Calculated properties

V2Cu2O7 (Pnma); r2SCAN+U; density: 3.61 g cm⁻³; energy above the lowest-energy combination of other phases: 24 meV per atom [measured: V2Cu2O7 (β (ziesite), C2/c): density = 3.869 g/cm³ (calculated from X-ray cell)]